Q: What does r²SCAN+rVV10 give for the reaction O-H* + O-Sn(iPr)(NMe2)2* → (O)2Sn(iPr)(NMe2)* + HNMe2 (later ligand exchange; following O-H* + Sn(iPr)(NMe2)3 → O-Sn(iPr)(NMe2)2* + HNMe2; the grafted Sn is bonded to one O of the surface) on amorphous SiO2 with 4.1 OH per nm² (1.45 nm² cell) (remark: may be largely strain; one patch of a glass that a learned potential made)?
A: The length of the new Sn-O bond in the product is 2.03 Å.